DFT results

| Compound | Space group | Functional | Result |
|---|---|---|---|
| Ga₂Ru₂YB | P4/mmm, tetragonal | r²SCAN | field gradient Vzz (Y) -7.45 ×10²¹ V/m²; field gradient's asymmetry (Y) 0.00; field gradient Vzz (Ru) -6.81 ×10²¹ V/m²; field gradient's asymmetry (Ru) 0.42; quadrupole coupling size (Ru) 75.8 MHz; highest NQR line (Ru) 22.0 MHz |
| GaPSe₂S₂ | P222, orthorhombic | HSE | theoretical least direct gap 2.82 eV; theoretical band gap with spin-orbit coupling 2.58 eV |
| Ti₃MgLa₂Ra₂O₁₂ | R3̄m, rhombohedral | r²SCAN | electron mass (in the ab plane) 1.3 m_e; electron mass (along c) 1.7 m_e |
| ThCuRbTe₃ | Cmcm, orthorhombic | r2SCAN+rVV10 | mean Bader charge (Rb) 0.80 e; mean Bader charge (Cu) 0.16 e; mean Bader charge (Th) 2.03 e; mean Bader charge (Te) -1.00 e |